First-principles data

With DFT (PBEsol), we obtain for Mg3Hg3CdPb (R-3m) a volume of 22 Å³ per atom.
With HSE06 hybrid DFT, we obtain for BaCaCl₈ (#12) a computed least direct gap of 4.23 eV.